Relaxed structures from a DFT study of Be on Ga's site at the Sb core of the 90° Shockley partial in GaSb (F-43m)

They can include metastable forms and reference structures, such as a clean host or a free molecule. Learned potentials proposed many of the starting structures, and made any amorphous part.

The defect in the dipole's cell (BeGa287Sb288), relaxed in r2SCAN:
576
Lattice="21.2393 -21.3152 0.0118 23.7565 21.3152 -0.032 0 0 17.3492" pbc="T T T"
Sb 22.118 -18.204 0.012
Ga 24.595 -17.304 0.012
Sb 16.971 -14.637 0.01
Sb 24.487 -14.648 0.008
Ga 19.481 -13.747 0.012
Ga 26.955 -13.712 0.001
Sb 11.881 -11.095 0.021
Sb 19.445 -11.084 0.009
Ga 21.956 -10.204 0.004
Sb 21.996 -7.544 0.003
Ga 9.305 -6.618 0.017
Ga 16.986 -6.644 0
Sb 31.96 -4.069 0.005
Sb 9.214 -3.951 0.018
Sb 17.108 -3.982 -0.005
Sb 24.619 -3.997 0
Ga 4.146 -3.1 0.018
Ga 19.66 -3.108 0
Sb 20.014 -0.46 0.001
Ga 1.225 0.452 0.033
Sb 22.858 3.103 -0.004
Sb 38.346 3.06 0.003
Sb 15.519 3.237 -0.001
Ga 25.383 4.008 -0.005
Ga 40.842 4.018 -0.011
Ga 17.998 4.057 0
Sb 33.097 6.601 0.022
Sb 18.067 6.689 0.004
Sb 25.502 6.667 -0.002
Ga 28.025 7.546 0.001
Ga 35.626 7.523 -0.007
Ga 20.551 7.565 -0.003
Sb 20.573 10.212 0
Sb 28.064 10.212 -0.002
Ga 15.6 11.047 0.023
Ga 23.059 11.108 -0.008
Ga 30.581 11.099 0.012
Sb 15.558 13.682 0.049
Sb 23.019 13.765 -0.011
Sb 30.556 13.77 -0.004
Ga 18.032 14.567 -0.022
Ga 25.512 14.656 -0.012
Sb 25.406 17.316 -0.019
Ga 20.394 18.178 -0.019
Sb 3.769 -0.444 0.098
Ga 8.598 0.436 0.079
Ga 33.073 3.904 0.066
Ga 34.458 -3.277 0.179
Ga 14.951 0.677 0.338
Sb 34.98 -0.694 0.692
Ga 12.661 0.666 1.339
Sb 37.62 -0.663 1.915
Sb 13.23 -3.857 2.004
Sb 11.878 3.157 2.024
Sb 30.626 -11.095 2.141
Sb 33.104 -7.659 2.148
Ga 13.175 -6.547 2.095
Ga 15.861 -3.042 2.143
Sb 31.105 -0.51 2.117
Sb 23.734 -0.447 2.149
Ga 26.286 0.454 2.089
Ga 42.506 0.47 2.138
Ga 7.032 4.06 2.121
Ga 14.289 4.155 2.13
Ga 9.419 7.594 2.097
Sb 21.646 17.288 2.149
Ga 24.116 18.193 2.147
Sb 18.384 -18.193 2.178
Ga 20.875 -17.291 2.182
Sb 20.75 -14.639 2.177
Sb 28.188 -14.618 2.152
Ga 15.655 -13.793 2.179
Ga 23.244 -13.753 2.173
Sb 15.651 -11.104 2.171
Sb 23.202 -11.098 2.17
Ga 33.128 -10.283 2.156
Ga 10.623 -10.161 2.193
Ga 18.176 -10.206 2.18
Ga 25.694 -10.203 2.169
Sb 25.721 -7.551 2.168
Sb 10.636 -7.462 2.18
Sb 18.217 -7.532 2.185
Ga 20.749 -6.659 2.174
Ga 28.22 -6.682 2.152
Sb 5.454 -3.965 2.195
Sb 20.871 -3.994 2.183
Sb 28.305 -4.023 2.161
Ga 37.996 -3.279 2.165
Ga 30.803 -3.171 2.179
Ga 23.4 -3.098 2.165
Ga 7.964 -3.019 2.23
Sb 16.413 -0.425 2.244
Ga 18.907 0.447 2.202
Ga 5.08 0.461 2.249
Sb 4.594 3.104 2.17
Sb 19.152 3.104 2.172
Sb 26.641 3.102 2.15
Ga 36.931 3.858 2.166
Ga 21.649 4 2.168
Ga 29.213 3.96 2.156
Sb 29.298 6.637 2.161
Sb 36.883 6.569 2.155
Sb 21.765 6.657 2.167
Sb 14.346 6.767 2.164
Ga 31.841 7.503 2.204
Ga 16.845 7.562 2.173
Ga 24.263 7.561 2.166
Sb 16.849 10.193 2.186
Sb 24.304 10.222 2.165
Sb 31.869 10.201 2.178
Ga 19.326 11.086 2.169
Ga 26.809 11.115 2.165
Sb 19.278 13.733 2.163
Sb 26.785 13.78 2.161
Ga 21.754 14.633 2.158
Ga 29.294 14.683 2.167
Sb 23.77 20.853 2.158
Ga 35.581 -6.826 2.27
Sb 34.287 3.004 2.289
Sb 35.554 -4.192 2.372
Sb 7.671 -0.355 2.415
Ga 33.549 0.435 2.61
Sb 12.671 -0.374 3.871
Ga 12.079 -2.971 4.226
Sb 41.222 -0.466 4.244
Ga 29.877 0.437 4.239
Ga 38.645 0.447 4.198
Ga 10.675 4.109 4.223
Sb 22.125 -18.201 4.35
Sb 16.968 -14.65 4.342
Sb 24.479 -14.652 4.343
Ga 19.48 -13.759 4.343
Ga 26.96 -13.764 4.337
Sb 19.447 -11.097 4.342
Sb 26.908 -11.119 4.335
Ga 29.393 -10.253 4.32
Ga 14.394 -10.157 4.329
Ga 21.957 -10.215 4.339
Sb 21.993 -7.555 4.339
Sb 29.382 -7.621 4.329
Sb 14.414 -7.462 4.303
Ga 31.886 -6.857 4.334
Ga 24.498 -6.66 4.335
Sb 31.878 -4.239 4.332
Sb 24.614 -4.003 4.331
Ga 19.627 -3.086 4.349
Ga 27.121 -3.115 4.328
Sb 27.387 -0.459 4.301
Ga 1.244 0.46 4.328
Sb 15.436 3.11 4.278
Sb 22.873 3.103 4.333
Sb 38.316 3.093 4.319
Sb 8.204 3.229 4.324
Ga 17.925 3.986 4.333
Ga 25.4 4.003 4.323
Ga 40.838 4.005 4.306
Sb 18.034 6.64 4.341
Sb 10.654 6.738 4.253
Sb 25.518 6.669 4.327
Ga 20.524 7.532 4.333
Ga 35.628 7.508 4.335
Ga 13.128 7.603 4.337
Ga 28.042 7.558 4.326
Sb 13.114 10.225 4.34
Sb 20.557 10.185 4.333
Sb 28.089 10.233 4.327
Ga 23.044 11.092 4.333
Ga 30.611 11.144 4.337
Sb 23.003 13.75 4.329
Sb 30.62 13.834 4.328
Ga 18.046 14.59 4.346
Ga 25.496 14.641 4.326
Sb 25.382 17.299 4.318
Ga 20.402 18.196 4.313
Ga 24.602 -17.301 4.351
Sb 11.882 -11.105 4.354
Ga 16.963 -6.606 4.352
Ga 9.388 -6.497 4.358
Sb 39.21 -4.076 4.361
Sb 17.051 -3.933 4.363
Sb 9.413 -3.786 4.359
Ga 4.113 -3.116 4.351
Sb 3.754 -0.455 4.352
Sb 19.994 -0.439 4.422
Ga 15.155 0.437 4.392
Ga 22.546 0.451 4.358
Sb 30.437 3.056 4.356
Sb 33.092 6.591 4.405
Ga 15.617 11.029 4.366
Sb 15.595 13.656 4.406
Ga 34.289 -3.3 4.542
Ga 33.057 3.893 4.465
Ga 8.788 0.662 4.687
Sb 33.8 -0.703 5.066
Ga 11.072 0.653 5.693
Sb 31.15 -0.682 6.263
Sb 37.661 -0.51 6.432
Ga 42.486 0.455 6.418
Sb 11.822 3.142 6.373
Ga 9.429 7.579 6.443
Sb 18.357 -18.204 6.513
Ga 20.855 -17.306 6.517
Sb 20.737 -14.649 6.517
Sb 28.187 -14.609 6.522
Ga 23.234 -13.765 6.515
Ga 15.702 -13.742 6.51
Sb 15.674 -11.07 6.495
Sb 23.191 -11.109 6.513
Sb 30.63 -11.1 6.491
Ga 10.623 -10.167 6.522
Ga 18.196 -10.195 6.508
Ga 25.683 -10.22 6.505
Ga 33.119 -10.249 6.524
Sb 25.703 -7.57 6.508
Sb 33.099 -7.625 6.548
Sb 10.635 -7.47 6.522
Sb 18.235 -7.532 6.504
Ga 20.762 -6.658 6.509
Ga 28.201 -6.719 6.51
Ga 13.171 -6.551 6.492
Sb 28.256 -4.073 6.506
Sb 5.428 -3.999 6.51
Sb 20.885 -3.999 6.503
Sb 13.219 -3.858 6.481
Ga 30.75 -3.286 6.491
Ga 37.954 -3.177 6.51
Ga 23.414 -3.105 6.505
Ga 7.925 -3.046 6.507
Sb 23.758 -0.455 6.515
Ga 26.268 0.472 6.495
Sb 4.594 3.118 6.51
Sb 19.128 3.093 6.506
Sb 26.622 3.117 6.503
Ga 14.305 4.014 6.465
Ga 21.64 3.986 6.497
Ga 29.174 3.997 6.498
Ga 37.037 3.986 6.526
Ga 7.044 4.072 6.52
Sb 21.759 6.648 6.501
Sb 14.325 6.664 6.491
Sb 29.283 6.664 6.505
Sb 36.949 6.656 6.502
Ga 16.815 7.526 6.511
Ga 24.262 7.545 6.496
Ga 31.818 7.543 6.541
Sb 16.838 10.167 6.534
Sb 24.3 10.207 6.498
Sb 31.86 10.226 6.515
Ga 19.321 11.057 6.503
Ga 26.806 11.096 6.496
Sb 19.286 13.703 6.505
Sb 26.773 13.76 6.492
Ga 21.752 14.64 6.498
Ga 29.28 14.654 6.491
Sb 21.65 17.3 6.487
Ga 24.123 18.205 6.487
Sb 23.796 20.869 6.463
Ga 35.588 -6.813 6.583
Ga 15.814 -3.003 6.554
Sb 7.335 -0.43 6.614
Ga 4.854 0.456 6.557
Ga 18.68 0.451 6.581
Sb 34.518 3.057 6.635
Sb 35.56 -4.18 6.653
Sb 16.075 -0.343 6.737
Ga 35.233 0.481 6.95
Sb 11.069 -0.408 8.204
Sb 14.446 -7.512 8.639
Ga 11.717 -3.002 8.552
Sb 27.557 -0.465 8.597
Sb 41.381 -0.47 8.625
Ga 30.147 0.432 8.554
Ga 38.897 0.431 8.552
Sb 30.476 3.079 8.639
Ga 10.69 4.092 8.559
Sb 10.646 6.719 8.612
Sb 22.118 -18.204 8.687
Ga 24.595 -17.304 8.687
Sb 16.972 -14.636 8.685
Sb 24.487 -14.648 8.684
Ga 19.482 -13.747 8.688
Ga 26.955 -13.712 8.678
Sb 11.881 -11.095 8.695
Sb 19.445 -11.084 8.684
Sb 26.924 -11.072 8.677
Ga 14.405 -10.191 8.668
Ga 21.956 -10.204 8.682
Ga 29.419 -10.202 8.665
Sb 29.434 -7.558 8.682
Sb 21.996 -7.544 8.685
Ga 24.51 -6.66 8.688
Ga 9.305 -6.618 8.691
Ga 16.986 -6.644 8.675
Sb 31.958 -4.071 8.705
Sb 39.2 -4.106 8.656
Sb 9.214 -3.951 8.693
Sb 17.107 -3.982 8.669
Sb 24.62 -3.997 8.679
Ga 4.146 -3.1 8.692
Ga 19.66 -3.108 8.676
Ga 27.135 -3.109 8.68
Sb 20.014 -0.46 8.675
Ga 1.225 0.452 8.708
Ga 22.529 0.454 8.658
Sb 8.268 3.114 8.659
Sb 22.858 3.103 8.671
Sb 38.347 3.06 8.679
Sb 15.519 3.237 8.674
Ga 33.074 3.905 8.745
Ga 25.383 4.008 8.67
Ga 40.842 4.018 8.664
Ga 17.998 4.056 8.675
Sb 33.097 6.601 8.698
Sb 18.067 6.689 8.68
Sb 25.502 6.667 8.672
Ga 28.025 7.546 8.676
Ga 35.626 7.523 8.669
Ga 13.127 7.575 8.657
Ga 20.551 7.565 8.671
Sb 13.111 10.204 8.675
Sb 20.573 10.212 8.676
Sb 28.064 10.212 8.672
Ga 15.601 11.047 8.7
Ga 23.059 11.108 8.667
Ga 30.581 11.099 8.686
Sb 23.019 13.765 8.665
Sb 30.556 13.77 8.67
Ga 18.031 14.567 8.666
Ga 25.512 14.656 8.662
Sb 25.406 17.316 8.656
Ga 20.395 18.178 8.658
Ga 31.943 -6.729 8.751
Sb 3.768 -0.444 8.773
Ga 8.598 0.436 8.754
Sb 15.557 13.681 8.757
Ga 34.456 -3.278 8.873
Ga 14.951 0.677 9.012
Sb 34.98 -0.694 9.372
Ga 12.661 0.666 10.013
Sb 37.621 -0.665 10.591
Sb 13.23 -3.857 10.678
Sb 11.878 3.156 10.699
Sb 28.191 -14.614 10.829
Ga 23.245 -13.751 10.849
Sb 15.651 -11.104 10.846
Sb 23.204 -11.096 10.846
Sb 30.633 -11.087 10.83
Ga 33.119 -10.216 10.843
Ga 13.175 -6.547 10.77
Sb 28.319 -4.034 10.841
Ga 37.989 -3.283 10.844
Ga 23.4 -3.099 10.844
Ga 15.861 -3.043 10.817
Sb 31.111 -0.531 10.802
Sb 23.733 -0.447 10.824
Ga 26.286 0.454 10.768
Ga 42.507 0.471 10.814
Sb 4.595 3.106 10.845
Sb 19.152 3.103 10.846
Sb 26.64 3.103 10.826
Ga 36.929 3.857 10.841
Ga 21.649 4 10.843
Ga 29.211 3.962 10.835
Ga 7.033 4.063 10.796
Ga 14.29 4.152 10.808
Sb 29.297 6.639 10.836
Sb 36.883 6.568 10.83
Sb 21.765 6.657 10.841
Sb 14.348 6.762 10.847
Ga 9.419 7.604 10.775
Ga 16.846 7.563 10.849
Ga 24.263 7.561 10.84
Sb 24.304 10.222 10.84
Ga 19.325 11.085 10.845
Ga 26.809 11.115 10.839
Sb 19.282 13.732 10.845
Sb 26.786 13.78 10.835
Ga 21.757 14.633 10.835
Ga 29.295 14.684 10.842
Sb 21.648 17.288 10.824
Ga 24.117 18.195 10.822
Sb 23.771 20.855 10.833
Sb 18.385 -18.192 10.853
Ga 20.876 -17.29 10.857
Sb 20.751 -14.638 10.852
Ga 15.655 -13.794 10.854
Ga 10.622 -10.161 10.868
Ga 18.175 -10.206 10.855
Ga 25.695 -10.199 10.851
Sb 10.635 -7.462 10.855
Sb 18.215 -7.532 10.861
Sb 25.741 -7.55 10.853
Ga 20.745 -6.659 10.853
Ga 28.251 -6.699 10.888
Sb 5.455 -3.965 10.87
Sb 20.87 -3.994 10.858
Ga 30.828 -3.201 10.916
Ga 7.964 -3.019 10.904
Sb 16.413 -0.426 10.918
Ga 18.907 0.447 10.876
Ga 5.081 0.462 10.924
Ga 31.841 7.504 10.879
Sb 16.847 10.195 10.866
Sb 31.868 10.201 10.853
Sb 33.02 -7.602 10.991
Ga 35.519 -6.839 10.956
Sb 34.287 3.001 10.966
Sb 35.55 -4.201 11.06
Sb 7.671 -0.355 11.089
Ga 33.546 0.431 11.293
Sb 12.671 -0.375 12.546
Ga 12.079 -2.972 12.901
Sb 41.221 -0.466 12.919
Ga 29.878 0.434 12.912
Ga 38.644 0.447 12.873
Ga 10.675 4.111 12.899
Sb 10.654 6.74 12.928
Sb 22.129 -18.197 13.024
Ga 24.606 -17.294 13.026
Sb 16.968 -14.65 13.017
Sb 24.487 -14.644 13.018
Ga 19.48 -13.759 13.018
Ga 26.968 -13.746 13.011
Sb 11.881 -11.106 13.029
Sb 19.447 -11.097 13.016
Sb 26.928 -11.099 13.01
Ga 14.393 -10.157 13.004
Ga 21.956 -10.214 13.014
Ga 29.401 -10.186 12.995
Sb 21.994 -7.555 13.013
Sb 29.558 -7.565 13.004
Sb 14.412 -7.463 12.978
Be 31.878 -6.825 13.012
Ga 24.5 -6.663 13.01
Ga 16.96 -6.606 13.027
Ga 9.388 -6.497 13.032
Sb 31.881 -4.393 13.009
Sb 39.211 -4.077 13.035
Sb 24.618 -4.005 13.006
Sb 17.05 -3.933 13.037
Sb 9.413 -3.786 13.034
Ga 4.114 -3.114 13.026
Ga 19.625 -3.086 13.023
Ga 27.128 -3.122 13.002
Sb 3.755 -0.454 13.027
Sb 27.389 -0.463 12.975
Ga 1.246 0.464 13.003
Ga 22.545 0.452 13.032
Sb 15.439 3.106 12.952
Sb 22.873 3.104 13.007
Sb 30.437 3.054 13.031
Sb 38.316 3.093 12.993
Sb 8.205 3.23 12.998
Ga 17.926 3.986 13.008
Ga 25.399 4.004 12.997
Ga 40.838 4.005 12.981
Sb 18.036 6.64 13.016
Sb 25.518 6.67 13.002
Ga 20.525 7.532 13.008
Ga 35.627 7.507 13.009
Ga 13.126 7.614 13.012
Ga 28.041 7.56 13
Sb 13.102 10.234 13.014
Sb 20.558 10.185 13.008
Sb 28.089 10.235 13.002
Ga 15.604 11.039 13.04
Ga 23.044 11.092 13.008
Ga 30.611 11.145 13.011
Sb 23.007 13.75 13.004
Sb 30.62 13.835 13.003
Ga 18.035 14.588 13.021
Ga 25.499 14.642 13
Sb 25.383 17.3 12.993
Ga 20.402 18.196 12.988
Sb 19.994 -0.439 13.097
Ga 15.156 0.434 13.067
Ga 33.056 3.893 13.139
Sb 33.091 6.591 13.079
Sb 15.581 13.665 13.079
Ga 34.239 -3.332 13.217
Ga 8.788 0.663 13.361
Sb 33.792 -0.725 13.739
Ga 11.072 0.652 14.367
Sb 31.144 -0.705 14.925
Sb 11.822 3.142 15.047
Sb 30.637 -11.092 15.15
Sb 33.024 -7.566 15.058
Ga 28.232 -6.737 15.122
Ga 30.765 -3.318 15.11
Sb 37.658 -0.511 15.105
Ga 42.487 0.455 15.092
Ga 14.307 4.011 15.137
Ga 9.43 7.59 15.115
Sb 23.796 20.87 15.137
Sb 18.358 -18.204 15.187
Ga 20.856 -17.305 15.191
Sb 20.739 -14.648 15.191
Sb 28.189 -14.605 15.195
Ga 23.236 -13.764 15.188
Ga 15.701 -13.742 15.185
Sb 15.674 -11.071 15.169
Sb 23.193 -11.108 15.186
Ga 10.623 -10.167 15.197
Ga 18.195 -10.195 15.182
Ga 25.684 -10.216 15.172
Ga 33.111 -10.184 15.184
Sb 25.723 -7.569 15.171
Sb 10.635 -7.469 15.197
Sb 18.233 -7.532 15.178
Ga 35.527 -6.827 15.245
Ga 20.759 -6.658 15.18
Ga 13.17 -6.551 15.167
Sb 28.264 -4.086 15.176
Sb 5.428 -3.999 15.185
Sb 20.884 -3.999 15.176
Sb 13.219 -3.859 15.156
Ga 37.948 -3.179 15.18
Ga 23.413 -3.105 15.175
Ga 7.925 -3.046 15.182
Ga 15.814 -3.004 15.229
Sb 23.758 -0.455 15.189
Ga 4.855 0.458 15.232
Ga 26.267 0.471 15.165
Sb 4.595 3.12 15.184
Sb 19.128 3.093 15.181
Sb 26.621 3.117 15.177
Ga 21.64 3.986 15.172
Ga 29.172 4 15.169
Ga 37.035 3.985 15.199
Ga 7.045 4.075 15.194
Sb 21.759 6.648 15.176
Sb 14.327 6.66 15.158
Sb 29.282 6.666 15.179
Sb 36.948 6.655 15.176
Ga 16.815 7.528 15.184
Ga 24.262 7.546 15.171
Ga 31.818 7.543 15.215
Sb 16.836 10.169 15.203
Sb 24.301 10.207 15.173
Sb 31.86 10.226 15.189
Ga 19.319 11.056 15.176
Ga 26.806 11.096 15.171
Sb 19.29 13.702 15.172
Sb 26.774 13.76 15.167
Ga 21.755 14.64 15.17
Ga 29.281 14.655 15.166
Sb 21.651 17.3 15.161
Ga 24.124 18.206 15.161
Sb 35.559 -4.188 15.315
Sb 7.335 -0.429 15.288
Ga 18.68 0.451 15.256
Sb 34.518 3.051 15.306
Sb 16.075 -0.344 15.412
Ga 35.225 0.472 15.613
Sb 11.069 -0.408 16.879
Ga 11.717 -3.002 17.228
Ga 30.146 0.431 17.205
Ga 38.895 0.431 17.223
Ga 10.69 4.092 17.233
Sb 26.925 -11.072 17.346
Ga 14.405 -10.192 17.343
Ga 29.42 -10.201 17.319
Sb 29.435 -7.558 17.331
Sb 14.446 -7.513 17.314
Ga 24.511 -6.66 17.341
Ga 31.944 -6.729 17.307
Sb 39.199 -4.106 17.325
Ga 27.133 -3.109 17.334
Sb 27.557 -0.464 17.267
Sb 41.38 -0.47 17.298
Ga 22.529 0.454 17.332
Sb 8.268 3.114 17.333
Sb 30.475 3.079 17.306
Sb 10.646 6.719 17.281
Ga 13.128 7.575 17.316
Sb 13.111 10.203 17.314
